Crystal & Symmetry & Method & Result \\
\hline
Na2ZnSiO4 & Pc, monoclinic & r²SCAN & mean distance from Zn to its 4 nearest neighbours 1.960 Å \\
cadmium mercury zinc selenide Cd3HgZnSe5 & Cm, monoclinic & r²SCAN & mean distance from Zn to its 4 nearest neighbours 2.482 Å \\
Rb2H4ZnCdO2I6 & P1 & GGA-PBEsol & mean distance from Zn to its 4 nearest neighbours 2.610 Å \\
Mg3CdZn2O6 & Cm & GGA-PBEsol & mean distance from Zn to its 4 nearest neighbours 1.995 Å \\
ZnSnAsP & Cc & r²SCAN & mean distance from Zn to its 4 nearest neighbours 2.423 Å \\
magnesium zinc chloride MgZnCl4 & Pc, monoclinic & r²SCAN & mean distance from Zn to its 4 nearest neighbours 2.274 Å; mean distance from Mg to its 4 nearest neighbours 2.347 Å \\
Mg5Zn3S6SeTe & Cm & GGA-PBEsol & mean distance from Zn to its 4 nearest neighbours 2.387 Å; mean distance from Mg to its 4 nearest neighbours 2.504 Å \\
zinc indium aluminum oxide Zn2InAl3O8 & Cm, monoclinic & GGA-PBE & mean distance from Zn to its 4 nearest neighbours 1.982 Å \\